formula; symmetry; case; functional; formation energy [eV/atom]
CoAu2GeS4; Pmn2_1, orthorhombic; spin-polarized, FM; r2SCAN; -0.2
CaSiBr6; R-3, rhombohedral; -; HSE06; -1.2
AlGaSSe2; P1; -; PBEsol; -0.7
TiNb2Ca3O9; P-3m1, trigonal; -; HSE06; -2.9